near-interface Ge dangling bond with two Si and one Ge back-bonds at SiO2 on strain-relaxed Si0.5Ge0.5(001), 0.5 Å into the Si0.5Ge0.5 from interface 2, total charge -1, reaction: Ge-H + H in a bond of the channel → bare Ge + H2
functional: HSE06 + transition-state theory with a kT/h prefactor
remark: one path at one site in one model; the bonds that change differ from those named; may include a change elsewhere in the stack; this method missed its lab check
log10 of the zero-point-corrected forward rate per second (at 125 °C): 1.2
log10 of the zero-point-corrected forward rate per second (at 400 °C): 6.2
log10 of the zero-point-corrected reverse rate per second (at 125 °C): -5.7
log10 of the zero-point-corrected reverse rate per second (at 400 °C): 2.1